wurtzite GaN with Er on 41.7% of the cation sites, stress-free, one quasi-random Ga28Er20N48 cell, uniform polarization reversal through the layered hexagonal structure by r²SCAN (remark: not checked against measurements) => activation barrier for ferroelectric switching 191.6 meV per formula unit, total energy change on polarization reversal with the dopant configuration frozen -6.3 meV per formula unit, switched charge density along c divided by two (P_s) 102.9 μC/cm²
polar orthorhombic (Pca21) Hf0.5Zr0.5O2 with Ti on 6.25% of the cation sites, (111) film at -2% biaxial strain, one quasi-random Hf15Zr15Ti2O64 cell, uniform polarization reversal with oxygen crossing the cation planes, through Pbcm by HSE06 on r²SCAN+rVV10 geometries (remark: not checked against measurements) => activation barrier for ferroelectric switching 144.6 meV per formula unit
Zn-doped wurtzite Al0.75Sc0.25N with 12.5% cation substitution and compensating N vacancies on 4.17% of N sites, σ = 0, Al30Sc12Zn6N46 SQS (one configuration), homogeneous P reversal, wurtzite → h-BN-like → inverted wurtzite by r²SCAN (remark: not checked against measurements) => activation barrier for ferroelectric switching 89.7 meV per formula unit, total energy change on polarization reversal with the dopant configuration frozen 3.8 meV per formula unit
wurtzite Al0.67Sc0.33N with Zn on 12.5% of the cation sites and compensating vacancies on 4.17% of the N sites, stress-free, one quasi-random Al26Sc16Zn6N46 cell, lowest unconstrained path found for polarization reversal in 48 formula units by HSE06 on r²SCAN+rVV10 geometries (remark: not checked against measurements) => activation barrier for ferroelectric switching 36.8 meV per formula unit
polar o-phase (Pca21) HfO2 containing uncompensated O vacancies at a site concentration of 1.56%, (111) film at +2% biaxial strain, Hf32O63 cell, uniform polarization reversal with the polar and spacer layers swapping roles by HSE06 on r²SCAN+rVV10 geometries (remark: not checked against measurements; may be too low, as this method's own top may lie elsewhere; another path to the same state is lower) => activation barrier for ferroelectric switching 40.1 meV per formula unit
polar orthorhombic (Pca21) ZrO2 with Ce on 6.25% of the cation sites, 0% biaxially strained (111) film, disorder represented by a single Zr30Ce2O64 SQS, concerted polarization flip, polar and spacer layers exchanging roles by GGA-PBEsol (remark: not checked against measurements) => activation barrier for ferroelectric switching 30.6 meV per formula unit, total energy change on polarization reversal with the dopant configuration frozen 0.0 meV per formula unit, switched charge density along c divided by two (P_s) 51.3 μC/cm²
ZrO2 (polar orthorhombic, No. 29) doped with Y and Ta on 3.12% and 3.12% of the cation sites respectively, 0 GPa, one Zr30YTaO64 quasirandom supercell, lowest of the unconstrained ferroelectric switching paths found, 32 formula units by LDA (remark: not checked against measurements) => activation barrier for ferroelectric switching 28.4 meV per formula unit
wurtzite GaN co-doped with Mg (4.17% of cation sites) and Hf (4.17% of cation sites), 0 GPa, one Ga44Mg2Hf2N48 quasirandom supercell, lowest of the unconstrained ferroelectric switching paths found, 48 formula units by HSE06 on r²SCAN+rVV10 geometries (remark: not checked against measurements) => activation barrier for ferroelectric switching 104.7 meV per formula unit
wurtzite AlN with Sc on 8.33% of the cation sites, (0001) film at 0% biaxial strain, one quasi-random Al44Sc4N48 cell, lowest unconstrained path found for polarization reversal in 48 formula units by LDA (remark: not checked against measurements) => activation barrier for ferroelectric switching 85.0 meV per formula unit
polar orthorhombic (Pca21) ZrO2 with Gd on 3.12% of the cation sites and Nb on 3.12% of the cation sites, stress-free, one quasi-random Zr30GdNbO64 cell, uniform polarization reversal through the tetragonal structure by LDA (remark: not checked against measurements) => activation barrier for ferroelectric switching 34.7 meV per formula unit, total energy change on polarization reversal with the dopant configuration frozen -2.2 meV per formula unit, switched charge density along c divided by two (P_s) 56.2 μC/cm²
polar orthorhombic (Pca21) Hf0.5Zr0.5O2, (111) film at 0% biaxial strain, one quasi-random Hf16Zr16O64 cell, uniform polarization reversal through the tetragonal structure by HSE06 on r²SCAN+rVV10 geometries (remark: not checked against measurements) => activation barrier for ferroelectric switching 60.0 meV per formula unit
polar orthorhombic (Pca21) Hf0.75Zr0.25O2 with uncompensated vacancies on 4.69% of the O sites, stress-free, one quasi-random Hf24Zr8O61 cell, uniform polarization reversal with oxygen crossing the cation planes, through Pbcm by r²SCAN+rVV10 (remark: not checked against measurements) => activation barrier for ferroelectric switching 134.9 meV per formula unit, total energy change on polarization reversal with the dopant configuration frozen 10.7 meV per formula unit, switched charge density along c divided by two (P_s) 65.9 μC/cm²